Computed values

crystal, symmetry, method, remark, Pugh's ratio B/G, longitudinal elastic wave velocity (vl) [km s⁻¹], vt [km s⁻¹], vm [km s⁻¹], Debye characteristic temperature [K], "κL,min [W/m-K]"
Ba2PtZn3, Fmmm, r2SCAN, "metallic, and in good metals electrons carry most of the heat", 3.37, 2.88, 1.33, 1.49, 148, 0.34